DFT results

Y2VIr3 intermetallic (R-3m, #166), neutral Va_V, vs. pure elements, 24 atoms/cell by PBEsol → defect formation energy 2.17 eV
ordered Ta0.5Nb0.5P (C2, #5), neutral V_Ta (site 2 of 2), vs. pure elements, 36 atoms/cell by BLYP (remark: doubtful: it includes the strain energy of another functional's geometry) → defect formation energy 3.23 eV
Si2Te, neutral V_Si (next to 4 Si) in a sheet, 24-atom supercell, Si-rich conditions by WC (remark: doubtful: it includes the strain energy of another functional's geometry) → defect formation energy 1.86 eV
ScMnAlS4 (scandium manganese aluminum sulfide) (Imma, #74), neutral Sc_Mn, vs. pure elements, 28 atoms/cell by LDA (remark: doubtful: it includes the strain energy of another functional's geometry) → defect formation energy -4.28 eV
cubic Laves phase YbRh2, neutral V_Rh, 24-atom supercell, Yb-rich conditions by r2SCAN (remark: doubtful: it includes the strain energy of another functional's geometry) → defect formation energy 0.62 eV
FeOBr (P2/c, #13), neutral V_Fe, vs. pure elements, 24 atoms/cell by rVV10 → defect formation energy 2.67 eV
La3Bi2Te (lanthanum bismuth telluride) (Immm, #71), neutral H_i, vs. pure elements, 30 atoms/cell by r2SCAN → defect formation energy 0.14 eV
La3Y2LuO9 (lanthanum yttrium lutetium oxide) (P3m1, #156), neutral V_O (next to 6 La), vs. pure elements, 45 atoms/cell by PBEsol → defect formation energy 6.52 eV
Bi5SbTe9 (P3m1), neutral Sb interstitial, 45-atom cell, from the pure elements by PET-MAD-S 1.6+D3(BJ) (machine-learned potential) → defect formation energy 1.61 eV
Fe2Co2PtNi3 intermetallic (Pmm2, #25), neutral V_Fe (next to 6 Co and 6 Ni), vs. pure elements, 32 atoms/cell by r2SCAN+rVV10 (remark: doubtful: it includes the strain energy of another functional's geometry) → defect formation energy 2.49 eV
Ti2NiAl (I4/mmm), neutral Ni vacancy, 32-atom cell, from the pure elements by PBEsol (remark: doubtful: it relaxed to a cell whose proportions differ from the given one's by over 8%) → defect formation energy 1.38 eV
Bi2Sb2Te3 (R-3m), neutral Te-on-Sb antisite, 28-atom cell, from the pure elements by PBEsol → defect formation energy 0.64 eV
Y8CGe3Te4 (R-3m), neutral Te vacancy (site 1 of 2), 32-atom cell, from the pure elements by r2SCAN+rVV10 (remark: doubtful) → defect formation energy 3.22 eV
ordered In0.75Al0.25P0.5Sb0.5 (Amm2, #38), neutral P_Sb (next to 4 In), vs. pure elements, 32 atoms/cell by HSE06 → defect formation energy -0.58 eV
Sr2IrAuIn4 intermetallic (Amm2, #38), neutral Au_Ir, vs. pure elements, 32 atoms/cell by SevenNet-0 (machine-learned potential) → defect formation energy -0.40 eV
MgMn2Cl6 (magnesium manganese chloride) (C2/m, #12), neutral V_Cl (next to 3 Mn), vs. pure elements, 36 atoms/cell by HSE06 (remark: not the ground state; doubtful: it includes the strain energy of another functional's geometry) → defect formation energy 3.78 eV
Ba3Ti2PbO9 (barium titanium lead oxide) (Amm2, #38), neutral V_Ti, vs. pure elements, 30 atoms/cell by PBEsol → defect formation energy 14.82 eV
ordered Ta0.5Nb0.5WCo4 (P3m1, #156), neutral V_Co (site 1 of 4), vs. pure elements, 36 atoms/cell by r2SCAN+rVV10 (remark: doubtful: it includes the strain energy of another functional's geometry) → defect formation energy -1.35 eV
Mg6Y2Zr intermetallic (P6/mmm, #191), neutral V_Mg, vs. pure elements, 27 atoms/cell by PET-OMat-S (machine-learned potential) → defect formation energy 1.26 eV
GaAlS3 (gallium aluminum sulfide) (R32, #155), neutral V_Al, vs. pure elements, 70 atoms/cell by HSE06 (remark: doubtful: it includes the strain energy of another functional's geometry) → defect formation energy 7.28 eV
GaAl5PAs5 (Pmm2, #25), neutral V_As (site 2 of 5), vs. pure elements, 24 atoms/cell by PET-OMAD-S+D3(BJ) (machine-learned potential) → defect formation energy 3.10 eV
Al6P3As2Sb (Cm, #8), neutral V_As (site 1 of 2), vs. pure elements, 36 atoms/cell by MS-PBEl (remark: doubtful: it includes the strain energy of another functional's geometry) → defect formation energy 3.76 eV
ordered HfSSe0.5Te0.5 (P1, #1), neutral Li_i, vs. pure elements, 24 atoms/cell by optB88-vdW (remark: doubtful: it includes the strain energy of another functional's geometry) → defect formation energy -1.38 eV
CeNi9Si2 (I41/amd), neutral Ni-on-Si antisite, 24-atom cell, from the pure elements by r2SCAN → defect formation energy 2.41 eV